DFT results

LAK on r²SCAN geometries gives an O atom (bonded to 1 In, 1 Ga and 1 Zn; 2.95 Å from the defect) at an O vacancy (charge 0; the missing O was bonded to 3 In and 1 Ga; nearest metals In at 1.8 Å, In at 2.0 Å, In at 2.2 Å, Ga at 2.4 Å and Ga at 3.3 Å) in am-InGaZnO₄ (remark: such values missed their lab check; a learned potential made the glass) a ¹⁷O QCC (C_Q) of 2.81 MHz.